DFT results

(213)-oriented AgZn2AlO4 surface (I-42m) | r2SCAN meta-GGA (remark: may be polar) | surface energy per unit area 1.2 J m⁻²